Crystal, Symmetry, Case, Functional, Remark, Result, experiment
Si-site P complexed with H in the vicinity of the interface between SiO2 and basal-plane 4H-SiC, -, "d = 0.8 Å into 4H-SiC, interface 1: SiO2/Si-face 4H-SiC(0001)", TASK, one site in one model; shallow levels aren't counted; its depth differs with its charge, stable charge state in the p-type limit (E_F at the top of the 4H-SiC valence band) 2 e; thermodynamically stable charge state with the Fermi level at the 4H-SiC CBM 0.00 e, -
"Si0.5Ge0.5(100), with OH on each dimer's Si and H on its Ge, on alternate sides of the row", -, "etch step (*GeH)(*Si)2Si(OH) + HF(g) + HF(g) → (*GeH)(*Si)SiF(OH) + *SiH + HF(g) (HF breaking the Si-Si back bond, with a second HF as the proton's relay), at the Si that starts bonded to O at 1.66, Si at 2.35, Si at 2.36 and Ge at 2.47 Å, whose 2.35 Å bond breaks, 1.22 nm² cell", transition-state theory on RPBE//r²SCAN+rVV10, r2SCAN+rVV10 missed its lab check on barriers; one random arrangement of the alloy, common logarithm of the rate coefficient in s⁻¹ for crossing the barrier from the adsorbed state at 25 °C -11.8; common logarithm of the rate coefficient in s⁻¹ for crossing the barrier from the adsorbed state at 250 °C -1.4; common logarithm of the rate coefficient in s⁻¹ for crossing the barrier from the adsorbed state at 600 °C 4.2, -
hexagonal GaN, P6_3mc, "substitutional F on the N site at a pure-screw threading dislocation (b = c), screw dislocation, b = [0001], line parallel to b, lowest-energy core configuration found, 1 defect per 10.4 Å of dislocation length", dielectric-dependent r²SCAN hybrid on r²SCAN geometries, the same calculation in r2SCAN missed its lab check in Si, binding energy to the dislocation in charge state +2 (positive = attractive) 2.45 eV, -
one F atom on free-standing monolayer 1H-WS2 with one S vacancy in the upper face, -, at the transition state for passing through, r²SCAN+rVV10, bonds of the sheet break open, total magnetization 1 Bohr magnetons, -
"unsupported (11-20) film of hexagonal (P-3m1) La2O3, 12 cation layers thick", -, "pristine surface, indexed using lattice parameters 3.9, 3.9 and 6.1 Å", one-shot HSE06 on r²SCAN+rVV10 orbitals and geometries, not checked against measurements; the k-mesh can miss a band edge, E_ea relative to the bulk conduction-band edge (mean of both sides) -0.34 eV, -
non-crystalline In–Ga–Zn oxide with [In]:[Ga]:[Zn] = 2:1:3, -, "In atom (with a share of the trapped electrons; neighbours O at 2.16, 2.18, 2.23 and 2.39 Å; nearest metal Zn at 2.67 Å; 2.56 Å from the defect) at an O vacancy holding one H (charge -1; as H on metal; the missing O was bonded to 3 In; nearest metals In at 2.1 Å, In at 2.6 Å, In at 2.6 Å, Ga at 2.6 Å and Ga at 3.1 Å)", LAK ΔSCF on r²SCAN geometries, "not checked against measurements; a learned potential made the glass; the structure isn't a minimum in HSE06; it may ionize in a larger cell; metals trap two of the electrons, and in HSE06 such forms are almost never as stable as charge +1; without the cell's charged background, about 0.2 eV higher per unit of positive charge", In 3d XPS binding energy shift vs. the mean over In atoms in the defect-free film -0.95 eV, -
trigonal Ni2Al3, P-3m1, "Li diffusing by the vacancy mechanism, substituting for Ni, as a complex with a vacant Ni site", optB86b-vdW on r²SCAN geometries, "not checked against measurements; the whole cell distorts, so it may depend on the cell's size; activation energies built on it missed their lab check", "E_m (3D) 2.40 eV; highest saddle-point energy for solute jumps, relative to the most stable solute–vacancy pair 1.38 eV", -
MgO, Fm-3m, "C on O's site, net spin 1 μB at charge +3 and 2 μB at charge +2, in a metastable form at charge +2", DD-r²SCAN, it has rearranged away from the named sites; one charge is never the lowest (negative U); such values missed their lab check, "ΔE_rel at q = +3, initial geometry q = +2 1.67 eV; Huang–Rhys factor in charge state +3, starting from the geometry of charge state +2 41; ħΩ (charge +3, +3/+2 configuration coordinate) 34 meV; ΔE_rel at q = +2, initial geometry q = +3 1.71 eV; Huang–Rhys factor in charge state +2, starting from the geometry of charge state +3 39; ħΩ (charge +2, +3/+2 configuration coordinate) 37 meV", -
t-phase (P42/nmc) ZrO2 with Sr dopants on 3.12% of cation sites and both compensating (1.56%) and uncompensated (3.12%) vacancies on the O sublattice, -, "zero pressure, one Zr31SrO61 SQS", DFT (LDA), the same calculation in r2SCAN+rVV10 missed its lab check, total energy relative to the ferroelectric orthorhombic phase (Pca21) -4.1 meV per formula unit, -
clean GaAs(110) surface, -, "surface As atom (bonded to 3 Ga, and to Pt of the adsorbate; 0.2 Å below the adsorbate-free surface's top heavy atom) beside intact adsorbed Pt(MeCp)Me3, surface concentration Γ = 0.74 nm⁻²", PBEsol ΔSCF on r²SCAN+rVV10 geometries, "its lab check passed, but had no case like this; partly dissociated, with a bond stretched by over 18%", As 3d5/2 binding energy shift relative to the substrate peak 0.06 eV, -
one O2 molecule on free-standing monolayer 1H-MoS2 with a vacancy of one Mo and three of its S neighbours (cut from the upper face), -, in the upper-side physisorption well, HSE06-D3(BJ) on r²SCAN+rVV10 geometries, "the defect has reconstructed, with an atom moved to another site; the molecule can also react with the sheet", "total magnetization 2 Bohr magnetons; computed electronic bandgap at the Gamma point (periodic sheet, 77 atoms) 1.41 eV", -
reaction Si2H6* → SiH3SiH2* + H* on Si-terminated IrSi(011) (axes b < a < c) precovered with 2.5 CH2CHCH2 per nm², -, 1.57 nm² surface supercell, RPBE//rev-vdW-DF2, the saddle has no imaginary mode on a rigid slab; the saddle is mainly another motion than the bond's breaking, "E_a,rev (from separately adsorbed products) 1.70 eV; energy of the activated complex relative to the reactant in the gas phase 0.73 eV", -
α-Al2O3, -, "complex formed by Y on the Al site and an O-site vacancy (YAl–VO), charge +1, spin 1/2, about C1 symmetry, nucleus: Al with 5 O at 1.75 to 1.97 Å, 3.83 Å from the atom with the most spin", hybrid DFT (HSE06), the isotropic part lacks core polarization, ²⁷Al principal hyperfine constant A_ii (smallest in magnitude) 18.7 MHz; intermediate-magnitude principal value of the ²⁷Al hyperfine tensor 18.8 MHz; largest-magnitude principal value of the ²⁷Al hyperfine tensor 33.3 MHz, -
amorphous In-Ga-Zn oxide (In:Ga:Zn = 1:4:1), -, "Ga atom (neighbours O at 1.80, 1.86, 1.86 and 1.87 Å; nearest metal Ga at 3.11 Å; 2.56 Å from the defect) at an O vacancy (charge +2; the missing O was bonded to 1 In and 2 Ga; nearest metals Ga at 2.6 Å, In at 2.6 Å, Ga at 2.8 Å, Ga at 3.0 Å and Ga at 3.2 Å)", LAK ΔSCF on r²SCAN geometries, "not checked against measurements; a learned potential made the glass; without the cell's charged background, about 0.2 eV higher per unit of positive charge", Ga 2p XPS binding energy shift vs. the mean over Ga atoms in the defect-free film 0.08 eV, -
diamond (C), -, "complex formed by Si on a lattice site and a native C interstitial (Si_{C}–C_{i}), charge state +1, C1 symmetry, close to Cs", HSE06 at r²SCAN's lattice, -, shortest C–C bond length at the defect 1.298 Å, -
polar o-Hf0.5Zr0.5O2 with 12.5% of the cations replaced by Ga and 3.12% of the O sites left vacant as compensation, -, "epitaxially strained to the (111) plane of the polar phase at +2% biaxial strain, in its own lowest-energy orientation, single Hf14Zr14Ga4O62 SQS", r²SCAN+rVV10, not checked against measurements; the polar phase is strongly distorted; the best-oriented polar phase is strongly distorted, energy relative to the polar orthorhombic Pca2_1 film -1.6 meV per formula unit, -
Y2O3 (bulk), Ia-3, etch reaction 1/2 Y2O3(s) + 3 CH3SH(g) → Y(SCH3)3(g) + 1.5 H2O(g), ωB97M-V//r²SCAN+rVV10, only r2SCAN+rVV10 has a lab check's verdict, "overall reaction energy, normalised to the number of atoms removed 4.05 eV", -
P on Si's site with added H near the interface of HfO2/SiO2 on Si(001), -, "7.2 Å into the Si from interface 1, the upper (001) face of Si against SiO2", hybrid DFT (HSE06), one site in one model, "M_tot (spin) for charge state +1 1 Bohr magnetons; Hirshfeld spin on the main spin-bearing atom, P, q = +1 0.28 Bohr magnetons", -
In-Ga-O in the amorphous phase (In:Ga at. ratio 1:5), -, "O atom (neighbours Ga at 1.82 Å (which has 4 O), Ga at 1.96 Å (5 O), In at 2.04 Å (5 O)), defect-free quenched configuration #3", r²SCAN ΔSCF, not checked against measurements; a learned potential made the glass, O 1s XPS binding energy shift vs. the mean over O atoms in the defect-free film -0.42 eV, -
the gas-phase dissociative electron attachment e⁻ + La(OH)(OEt)2 → La(OH)(OEt) + OEt⁻, -, -, CCSD(T)//ωB97X-D3(BJ), not checked against measurements, thermodynamic threshold (T = 0 K) 3.02 eV, -
rutile cell of 16 TiO2 formula units with 1 Ti replaced with Y and 1 Li inserted interstitially, -, "space group P1, lowest-energy configuration sampled, fully relaxed at zero pressure, a ≤ b in the parent rutile frame", DFT-PBEsol, not checked against measurements; the rutile cell can't hold a distortion that may lower it, "unit cell parameter a 4.623 Å; lattice parameter b 4.672 Å; unit cell parameter c 2.972 Å; volume per formula unit 32.09 Å³; largest deviation of α, β or γ from 90° 0.6 deg", -
clean c-TaN(100) with a distorted structure, -, "N atom (bonded to 2 C and Si, and to Ta of the surface; one of 2 alike) of intact adsorbed SiH2(NEt2)2, surface concentration Γ = 0.65 nm⁻²", RPBE ΔSCF on r²SCAN+rVV10 geometries, "not checked against measurements; the thin slab distorts; the surface is metastable, as it has a lower form; the slab is probably too thin, so it may be 0.4 eV off; the hole is probably overscreened in this small cell", "core-level N 1s binding-energy shift (relative to N bonded to 2 C and Si in gaseous SiH2(NEt2)2, after adding the adsorbate-free surface's work function) -0.44 eV", -
α-AlF3(01-12) with one added AlF3 unit, -, "reaction Al(CF3COO)* + F* + CF3COOH(g) → Al(CF3COO)2* + HF(g) at the added Al atom (originally bonded to 5 F), 1.92 nm² cell", ωB97M-V//r²SCAN+rVV10, not checked against measurements; a state may be metastable, ligand uptake energy (negative = exothermic) -0.90 eV, -
"layered hexagonal AlN, held flat, with Hf substituted on 6.25% of cation sites and 2.08% of cation sites left vacant for charge compensation", -, "epitaxial constraint: wurtzite-phase (0001), biaxial strain -2%, single quasirandom configuration, Al44Hf3N48", DFT-PBEsol, not checked against measurements, a lattice parameter 3.084 Å; c lattice parameter 4.608 Å, -
cubic Ni, Fm-3m, "(112) surface, stepped surface with (111) terraces, unreconstructed", DFT-PBEsol, not checked against measurements, surface energy σ 2.66 J m⁻², Ni (Fm-3m): mean surface energy 2.28 J/m²
"monoclinic Hf0.75Zr0.25O2, space group P21/c, with Ge substituted on 3.12% of the cation sublattice", -, "zero pressure, one Hf23Zr8GeO64 SQS", r²SCAN+rVV10, -, mean Z* of Ge 4.45 e; mean Z* of Hf 5.15 e; mean Z* of Zr 5.24 e; mean Z* of O -2.58 e, -
reaction MoOCl4* → MoCl4* + O* on Si-terminated Mo3Si(110) precovered with 5.9 CH3 per nm², -, 1.35 nm² surface supercell, harmonic transition-state theory on RPBE//rev-vdW-DF2, "the layer rearranges into a higher form than its reference, and a lower one may exist; may be too fast, as any rise to the separated fragments isn't counted; the reactant is unbound in this method, so this means little", base-10 logarithm of the forward reaction rate constant in s⁻¹ at 200 °C 1.9; base-10 logarithm of the forward reaction rate constant in s⁻¹ at 300 °C 3.7; base-10 logarithm of the forward reaction rate constant in s⁻¹ at 400 °C 5.0, -
beta-Ga2O3, -, "complex formed by Fe on the Ga site and Sn on the Ga site (FeGa–SnGa), charge +1, spin 5/2, on the Ga site with 6 O at a mean 2.00 Å and the Ga site with 6 O at a mean 2.00 Å, about C1 symmetry, nucleus: Ga with 4 O at 1.83 to 1.86 Å, 3.26 Å from the atom with the most spin", PBEsol on HSE06 geometries, -, C_Q(⁶⁹Ga) 14.0 MHz; Voronoi spin population of the atom 0.009 electrons, -
"HfO2 (amorphous, 6.7 surface OH per nm²)", -, "Cl atom (bonded to Nb; Cl-Nb 2.31 Å) of intact adsorbed NbCl5, surface concentration Γ = 0.84 nm⁻²", r²SCAN on r²SCAN+rVV10 geometries, "one small patch, and a learned potential made the glass; a bond of the surface opens", "net Bader charge of the chlorine atom in the ground state -0.52 e; Bader charge on Cl in the core-hole state, including the charge of the hole 0.09 e; adsorbate Bader electron gain in the core-hole state (overstates charge transfer) 0.15", -
one additional Ir atom in an amorphous SiO2 network carrying one OH group per six Si atoms, -, E_F = E_g/2 above the VBM, r²SCAN+rVV10 on r²SCAN geometries, not checked against measurements; the glass is a bond-switching model, energetically favoured charge state 0.00 e, -
the reaction HCHO* → HCO* + H* on Ir(111) precovered with 2.5 Me-amd per nm², -, "1.61 nm² cell, Me-amd: N,N'-dimethylacetamidinate", r²SCAN+rVV10//rev-vdW-DF2, the same calculation in rev-vdW-DF2 missed its lab check on clean surfaces' barriers; the clean surface's value is doubtful; the clean surface's cell may differ in width, ΔE_TS relative to the clean surface (gas-phase reference for both) -0.10 eV, -
2×1 reconstructed (001) surface of 3C-SiC covered with H, -, "reaction SiCl2(g) + H* → SiHCl2* (insertion in a surface bond) at a surface Si atom, surface cell area 1.52 nm²", r²SCAN+rVV10, -, "zero-point vibrational contribution to the activation energy out of the adsorbed precursor state -0.02 eV; ZPE correction to the transition state energy, referenced to the separated reactants -0.01 eV; change in zero-point energy on adsorption, before reaction 0.01 eV; zero-point energy correction to the reaction energy from the separated reactants to the product 0.06 eV", -